First-principles data

Ca₄SnTe₅ (calcium tin telluride) [#139] / MACE-MPA-0 (machine-learned potential) / elastic constant C44 16.88 GPa / Poisson's ratio (Hill average) 0.234 / longitudinal speed of sound in a polycrystal 3.799 km/s / transverse speed of sound in a polycrystal 2.240 km/s / elastic Debye temperature 230.5 K
Br₂HLa [#160], keeping the LaHCl₂ lattice / rVV10 / lowest optical phonon at the zone centre (negative if imaginary) 116.1 cm⁻¹